Computed values

crystal	space group	theory	cell volume per atom [Å^3/atom]
MoZn2	R-3m	r²SCAN	15
TiCu₂Sn	P4/mmm, #123	SevenNet-l3i5 (machine-learned potential)	16